DFT results

formula  space group  theory  result
La3PdPt2  R-3c  DFT (r2SCAN)  field gradient Vzz (Pt) -32.7 ×10²¹ V/m²; field gradient's asymmetry (Pt) 0.00
AsCa$_5$Ge$_2$  I4/mcm  DFT (r2SCAN)  electrons per atom (filled shells, Ge 4s) 1.6; band centre from the valence band top (filled shells, Ge 4s) -8.06 eV; electrons per atom (filled shells, Ge 4p) 4.1; band centre from the valence band top (filled shells, Ge 4p) -1.76 eV; electrons per atom (filled shells, As 4s) 1.8; band centre from the valence band top (filled shells, As 4s) -10.48 eV